DFT results

Crystal	Space group	Case	Functional	Seebeck coefficient at 600 K (doping 1e+18 per cm³) [μV/K]	Seebeck coefficient at 600 K (doping 1e+19 per cm³) [μV/K]	Seebeck coefficient at 600 K (doping 1e+20 per cm³) [μV/K]	Seebeck coefficient at 600 K (doping 1e+21 per cm³) [μV/K]
IrSnS	P2_1/c, monoclinic	electrons	HSE06 + SOC	-606	-417	-231	-94